{"compound": "triclinic Sc3Ge10SbTe16", "space_group": "P-1", "method": "r2SCAN+rVV10", "formation energy [eV per atom]": -0.36}
{"compound": "rhombohedral BaLa2Pt2Ga3", "space_group": "R-3m", "method": "r2SCAN+rVV10", "formation energy [eV per atom]": -0.93}
{"compound": "monoclinic GeTeSe", "space_group": "Cc", "method": "r2SCAN+rVV10", "formation energy [eV per atom]": -0.15}
{"compound": "NbPt6V3Te3Se9S8", "space_group": "P3", "method": "DFT-r2SCAN", "formation energy [eV per atom]": -0.68}
{"compound": "hexagonal Co3PtN", "space_group": "P63/mmc", "method": "DFT-r2SCAN", "formation energy [eV per atom]": 0.07}
{"compound": "monoclinic ZrTa3C3As2", "space_group": "P2/m", "method": "DFT-r2SCAN", "formation energy [eV per atom]": -0.64}
{"compound": "rhombohedral La2BiSe", "space_group": "R-3m", "method": "r2SCAN+rVV10", "formation energy [eV per atom]": -1.77}
{"compound": "tetragonal Ba4Sc2Hf2O11", "space_group": "P4/mmm", "method": "DFT-HSE06", "formation energy [eV per atom]": -3.35}
{"compound": "orthorhombic ZrAl", "space_group": "Pbam", "method": "DFT-r2SCAN", "formation energy [eV per atom]": -0.46, "expt.": "ZrAl (Cmcm): formation enthalpy = -85 kJ/mol"}
{"compound": "trigonal Hf15Pb6C10", "space_group": "P-3m1", "method": "DFT-r2SCAN", "formation energy [eV per atom]": -0.82}
{"compound": "ScGaWO6", "space_group": "C2/c", "method": "DFT-r2SCAN", "formation energy [eV per atom]": -2.63}
{"compound": "tetragonal YBi2CuO4Br2", "space_group": "I-4m2", "method": "DFT-HSE06", "formation energy [eV per atom]": -1.71}
{"compound": "Li4HfS4", "space_group": "Pnma", "method": "DFT-r2SCAN", "formation energy [eV per atom]": -1.57}
{"compound": "triclinic K2S3O10", "space_group": "P-1", "method": "r2SCAN+rVV10", "formation energy [eV per atom]": -1.67}
{"compound": "hexagonal RbCuAu4", "space_group": "P-6m2", "method": "DFT-r2SCAN", "formation energy [eV per atom]": -0.15}
{"compound": "rhombohedral LiSc6RuI12", "space_group": "R-3", "method": "r2SCAN+rVV10", "formation energy [eV per atom]": -1.29}
{"compound": "tetragonal NaLi5Co8Al10", "space_group": "P4mm", "method": "DFT-r2SCAN", "formation energy [eV per atom]": -0.36}
{"compound": "PdBi2", "space_group": "Pa-3", "system": "no spin", "method": "DFT-r2SCAN", "formation energy [eV per atom]": -0.18}
{"compound": "rhombohedral Sc5Pd4Pt5ZnSn4", "space_group": "R3m", "method": "DFT-r2SCAN", "formation energy [eV per atom]": -0.97}
{"compound": "trigonal MgHgAl", "space_group": "P-3m1", "method": "DFT-r2SCAN", "formation energy [eV per atom]": 0.04}
{"compound": "trigonal Mg4Sb2O9", "space_group": "P-3c1", "method": "DFT-r2SCAN", "formation energy [eV per atom]": -2.38}
{"compound": "orthorhombic Zn15In2O18", "space_group": "Amm2", "method": "DFT-r2SCAN", "formation energy [eV per atom]": -1.56}
{"compound": "orthorhombic Y3AsSe3", "space_group": "Immm", "method": "r2SCAN+rVV10", "formation energy [eV per atom]": -2.04}
{"compound": "tetragonal LiCd2AlTe4", "space_group": "I-42m", "method": "HSE06+D3", "formation energy [eV per atom]": -0.63}
{"compound": "monoclinic CaLaAl3O7", "space_group": "P21", "method": "DFT-HSE06", "formation energy [eV per atom]": -3.28}
{"compound": "rhombohedral PbMg8Si7F48", "space_group": "R-3", "method": "DFT-r2SCAN", "formation energy [eV per atom]": -3.50}
{"compound": "orthorhombic Cs3NaCd4Te6", "space_group": "F222", "method": "r2SCAN+rVV10", "formation energy [eV per atom]": -0.90}
{"compound": "BSb", "space_group": "F-43m", "method": "r2SCAN+rVV10", "formation energy [eV per atom]": 0.30}
{"compound": "rhombohedral TlNdSe2", "space_group": "R-3m", "method": "HSE06+D3", "formation energy [eV per atom]": -1.56}
{"compound": "rhombohedral Zr3Ge2C2", "space_group": "R-3m", "method": "DFT-r2SCAN", "formation energy [eV per atom]": -0.68}
{"compound": "orthorhombic Cs2AgVSe2S2", "space_group": "Fdd2", "method": "DFT-r2SCAN", "formation energy [eV per atom]": -1.10}
{"compound": "monoclinic Ir2As2TeSe", "space_group": "P21", "method": "r2SCAN+rVV10", "formation energy [eV per atom]": -0.55}